Simulation summary

| Crystal | Symmetry | System | Method | Remark | E_vac − EF [eV] | experiment |
|---|---|---|---|---|---|---|
| Cu2Ti3 | I4/mmm, No. 139 | (110) facet, t_film = 4.3 Å | r2SCAN | - | 4.38 | - |
| Al4Co2Rh | R-3m, No. 166 | (10-11) facet, t_film = 10.4 Å | vdW-DF | - | 3.91 | - |
| AgAl | P4/nmm, No. 129 | (100) facet, t_film = 4.3 Å | HSE06 | doubtful | 4.25 | - |
| Fe7Ni2 | - | (0001)-oriented slab, approximately 7 Å thick, {111} in cubic notation | HISS | doubtful | 3.83 | - |
| S4TeZr | - | Sb at the S position (next to 2 Te and 1 Zr) in a sheet, sublattice concentration 1/48 | PBEsol | doubtful | 5.90 | - |
| LaP2PdRh | - | (100)-oriented slab, ~8 Å thick, indexed on the ordered crystal's axes, outermost La replaced by Y | r2SCAN | - | 4.42 | - |
| Pd4Te | P-421c, No. 114 | (110) facet, t_film = 3.8 Å | r2SCAN | - | 4.73 | - |
| Ga2LaPdSi | Imm2, No. 44 | (100) facet, t_film = 4.2 Å | PBEsol | - | 4.01 | - |
| GeTiY | I4/mmm, No. 139 | (100) facet, t_film = 4.0 Å | HSE06 | - | 3.29 | - |
| AlMg3Sc4 | P4/mmm, No. 123 | (110) facet, t_film = 9.9 Å | PBEsol | - | 3.90 | - |
| AuO | P21/c | (110) surface, 14.0 Å film | SCAN+rVV10 | doubtful | 6.54 | - |
| O8TiVW2 | Imm2, No. 44 | (010) facet, t_film = 10.1 Å | HSE06 | doubtful | 4.64 | - |
| Mg2RhSr | Cmcm, No. 63 | (001) facet, t_film = 8.0 Å | r2SCAN+SOC | - | 3.47 | - |
| Mo2Ta5 | C2/m, No. 12 | (001) facet, t_film = 14.3 Å | PBEsol | - | 3.84 | - |
| AlPdTiZn | F-43m, No. 216 | (110) facet, t_film = 4.4 Å | r2SCAN+SOC | - | 4.46 | - |
| AgAuInY | F-43m, No. 216 | (110) facet, t_film = 7.3 Å | LDA | - | 3.84 | - |
| AgCuInSc | F-43m, No. 216 | (110) facet, t_film = 11.5 Å | PBEsol | - | 4.18 | - |
| Cd2Th | P6/mmm, No. 191 | (11-20) facet, t_film = 10.0 Å | r2SCAN+D3(BJ)-ATM | - | 3.90 | - |
| Po | R-3m | (10-10) surface, 6.9 Å film | HSE06 | doubtful | 4.70 | - |
| Al7Ga5 | C2/m, No. 12 | (100) facet, t_film = 6.6 Å | r2SCAN+D4+SOC | - | 4.38 | - |
| Pd8Sb2Sn | C2/m, No. 12 | (100) facet, t_film = 13.8 Å | BEEF-vdW | - | 4.78 | - |
| tricopper germanide | P63/mmc, No. 194 | (0001) facet, t_film = 12.5 Å | vdW-DF2 | - | 4.92 | Cu3Ge (ε1, orthorhombic, Pmmn): work function = 4.47 eV (film, epitaxial on c-plane sapphire, average, calibrated against HOPG, KPFM) |
| YRh3P | I4mm | (100) surface, 7.9 Å film | r2SCAN | - | 4.09 | - |
| AuGaZr | P63mc, No. 186 | (11-20) facet, t_film = 4.4 Å | AM05 | - | 4.26 | - |